Calculated properties

1. 3C-SiC, Ru_C, charge state 0, 1×10²⁰ defects per cm³: PBEsol (partly with r2SCAN force constants) + T-matrix and Boltzmann transport (remark: the same calculation in r2SCAN missed its lab check; may not be converged in the phonon mesh; from a small supercell, whose images affect the defect strongly) lattice thermal conductivity at 300 K with a boundary scattering length of 20 nm 28.3 W m-1 K-1, lattice thermal conductivity at 300 K with a boundary scattering length of 100 nm 61.5 W m-1 K-1, lattice thermal conductivity at 300 K with a boundary scattering length of 1000 nm 102 W m-1 K-1